crystal & space group & case & functional & result \\
\hline
TaBO$_4$ & I4$_1$/amd & temperature: 300 & DFT-r2SCAN & lattice contribution to the thermal conductivity at 300 K (directional average, single isotope per element, r2SCAN + BTE) 46.22 W m-1 K-1; four-phonon scattering fraction for heat-carrying modes at 300 K from the Boltzmann transport equation with r2SCAN 2.3 %; MFP below which phonons contribute 50% of κ$_{lat}$ at 300 K (r²SCAN, BTE) 188.6 nm; r2SCAN-BTE κ$_l$ ∥ a at 300 K 43.12 W m-1 K-1; b-axis κ$_l$ at T = 300 K obtained by solving the BTE with the r²SCAN functional 43.12 W m-1 K-1; κ$_L$ along c at 300 K (r2SCAN-BTE) 51.94 W m-1 K-1 \\
CaMgFe$_3$Si$_3$N$_8$ & P$\bar{4}$ & - & DFT-r2SCAN & mean atomic volume 11.1 Å³/atom \\
VF2 & Pmn21 & - & r2SCAN+U & calculated minimum direct energy gap 2.65 eV \\
Ac$_2$BeO$_4$ & P2$_1$/c & - & PBE0 & bandgap calculated with the PBE0 hybrid functional 6.23 eV \\
In$_2$Te$_3$S$_2$ & C2/m & - & r2SCAN+rVV10 & ρ 5.29 g/cc; energy relative to competing phases 51 meV/atom; cohesive energy 3.13 eV per atom \\
Ag$_2$V$_2$Te$_3$ & P6$_3$/mmc & temperature: 300 & DFT-r2SCAN & four-phonon scattering fraction for heat-carrying modes at 300 K from the Boltzmann transport equation with r2SCAN 13.2 %; MFP below which phonons contribute 50% of κ$_{lat}$ at 300 K (r²SCAN, BTE) 18.1 nm \\
MgAl$_2$TiN$_4$ & Pc & - & DFT-r2SCAN & shear modulus 89.1 GPa; tensile modulus 229 GPa \\
BeB$_2$CN$_4$ & I$\bar{4}$2m & temperature: 300 & Boltzmann equation in r2SCAN & r2SCAN direction-averaged lattice thermal conductivity κ$_L$ at 300 K 519.9 W m-1 K-1; smallest eigenvalue of the κ$_L$ tensor at 300 K (r2SCAN-BTE) 517.56 W m-1 K-1; r2SCAN Boltzmann-transport lattice thermal conductivity anisotropy (highest/lowest direction) at 300 K 1.01; r2SCAN Boltzmann-equation mean phonon linewidth relative to frequency at 300 K 0.06 %; fraction of the phonon thermal conductivity carried by interband tunneling at 300 K (r2SCAN BTE) 0.09 % \\
Zr$_3$Ru$_2$CuIn$_3$(10$\bar{1}$1) surface & P$\bar{6}$2m & - & DFT-r2SCAN & surface energy 1.67 J m-2 \\
ordered InAs$_{0.6}$P$_{0.4}$ & R3m & wavelength: 850, thickness: 1500, diameter: 30, bias: 3, gap: HSE06, bands: hse06 & HSE06, with r2SCAN's spin-orbit correction & calculated photodiode E$_g$ 0.64 eV \\
HfPd$_8$ & I4/mmm & - & the bands' velocities (r2SCAN, with PBEsol's spin-orbit correction) & plasma frequency ω$_p$ (r²SCAN, with any spin-orbit correction) 4.89 eV \\
Pd$_3$In$_2$S$_2$(0001) surface & R$\bar{3}$m & - & DFT-r2SCAN & surface energy 0.51 J m-2 \\